Computed values

| compound | symmetry | method | remark | result | experiment |
|---|---|---|---|---|---|
| tetragonal dimanganese boride | I4/mcm, #140 | PBE | - | largest atomic moment 0.82 μB; magnetisation 0.00 T; size of the spin polarisation at Fermi level 0.0 %; lead of parallel spins over the best other order -10 meV per magnetic atom | - |
| Al2O3: α-Al2O3 with 1 N added and 3 O removed, in charge state +1, structure 5cd89a | - | r2SCAN | - | energy from the start -0.47 eV | - |
| CuInS2, doped with 10^18.5 cm⁻³ Li, grown at 750 °C with anion share 1 and copper share 1 and 10^−2 bar of hydrogen, annealed at 400 °C | - | r2SCAN | hydrogen from H2 or its compound with the anion, whichever gives it the lower chemical potential | log10 of the holes per cm³ 20.91; acceptor level 0.0495 eV; log10 of the compensating charge per cm³ 16.86; supersaturation -0.955 eV | - |
| (001) tetragonal SrLu11Ir12 surface | P4/mmm, #123 | r2SCAN | - | work function 1.8 eV | - |
| monoclinic CsKWO4 | C2/m, #12 | r2SCAN | - | net magnetic moment 0.0 μB/atom | - |
| GaN host cell + 1 F + 1 N + 1 Si − 1 Ga (geometry 418448) | - | r2SCAN | - | energy from the start -0.48 eV | - |
| RbTlF2 | P4/nmm | r2SCAN+rVV10 | - | density 6.95 g/cm³; energy above competing phases 56 meV/atom; cohesive energy 3.59 eV/atom | - |
| tetragonal KRh2P2 | I4/mmm, #139 | r2SCAN+rVV10 | - | density 5.21 g/cm³; energy above competing phases -100 meV/atom; cohesive energy 4.76 eV/atom; states at Fermi level 0.26 per eV per atom | - |
| cubic lead dichloride | Fm-3m, #225 | r2SCAN+rVV10 | - | formation energy -1.4 eV/atom | PbCl2 (Pnma): formation enthalpy = -85.71 kcal/mol (291 K) |
| Si–Ge in GaN | - | HSE06 with charge correction, and PBE+U band edges corrected to HSE06 | - | level above the valence edge 1.486 eV; luminescence energy 1.45 eV | - |
| tetragonal DyFe2Si2 | I4/mmm, #139 | r2SCAN | - | volume 16 Å³/atom | - |
| (111) surface of rhodium at 285 °C | - | RPBE energies in a Boltzmann average over cells with 0 to 3 CO | - | CO coverage 0.27 ML | - |
| triclinic MgPdCl4 | P-1, #2 | r2SCAN | - | formation energy -1.3 eV/atom | - |
| trigonal Y2Zr4C3N3 | P-3m1, #164 | r2SCAN | - | net magnetic moment 0.0 μB/atom | - |
| SiO2: α-quartz with 1 B and 2 N added, and 1 O and 1 Si removed, structure ef3619 | - | PBEsol | - | energy from the start 0.31 eV | - |
| (100) cubic thallium monoselenide surface | Fm-3m, #225 | PBE | - | work function 4.9 eV | - |